First-principles data

AlAu$_2$GaSe$_4$ (space group I222)
functional: PET-MAD-S 1.6+D3(BJ) (machine-learned potential)
cell volume per atom: 24.0 Å3/atom

Au$_3$CuLa$_4$ (space group Pmm2)
functional: PET-OMat-S (machine-learned potential)
B$_0$: 58 GPa

C$_2$MgNiO$_6$ (space group R$\bar{3}$)
functional: LDA
largest on-site spin moment: 1.575 μB

BaSn$_2$Te$_3$ (space group P$\bar{3}$m1), ordered, space group P3m1, 17% unlike pairs
functional: PET-OMAD-S (machine-learned potential)
formation enthalpy: -0.74 eV per atom

Ag$_3$Pt$_5$ (space group Amm2), biaxial ε$_∥$ = +1%, (001) plane
functional: r2SCAN
maximum first-shell bond length around silver: 2.944 Å
perpendicular strain ε$_⊥$ along the (001) normal: -0.987 %

AuCl$_6$Cs$_2$H (space group I4/mmm)
functional: PET-OMat-S (machine-learned potential)
cell volume per atom: 31.4 Å3/atom

Bi2GaS4I (space group C2/m)
functional: BLYP
remark: doubtful
harmonic mean of the directional hole effective masses: 0.923 m0

Mg2IrZnO6 (space group R3), +4.5% shear strain between [11-20] and [0001]
functional: OFR2
calculated E$_{gap}$: 0.00 eV

FeNiPt$_2$ (space group P4/mmm), +1.5% biaxial strain parallel to (001), zero out-of-plane strain
functional: HSE06
magnetic moment per atom: 1.43 μB/atom

LiMgSi$_2$Sr (space group P4$_2$/mmc), lattice parameters set to SrMgZnSi$_2$ values
functional: PET-OMat-S (machine-learned potential)
VRH shear modulus G: 38.57 GPa
Hill Young's modulus E$_H$: 91.09 GPa
C$_{11}$: 86.43 GPa
C$_{12}$: 20.20 GPa
C$_{13}$: 29.23 GPa
C$_{33}$: 101.0 GPa

PtCoSn (space group C2/m)
functional: r2SCAN
calculated E$_{gap}$: 0.00 eV

As$_2$FeRhSr (space group F222), ordered F222 structure
functional: PET-OMat-S (machine-learned potential)
formation enthalpy: -0.68 eV per atom